First-principles data

formula & system & functional & remark & favoured charge state with the Fermi level at the valence band edge of orthorhombic Hf₀.₅Zr₀.₅O₂ [e] & preferred charge state with EF at the bottom of the conduction band of orthorhombic Hf₀.₅Zr₀.₅O₂ [e] \\
\hline
V_O–N pair near the orthorhombic Hf₀.₅Zr₀.₅O₂(100)/amorphous Al₂O₃ heterointerface & in the amorphous Al₂O₃, 0.0 Å away from interface 1 & r2SCAN & one site in one model; shallow levels aren't counted; includes a wider rearrangement of the stack; a more oxidized form may be more stable; its depth differs with its charge & 5 & -1 \\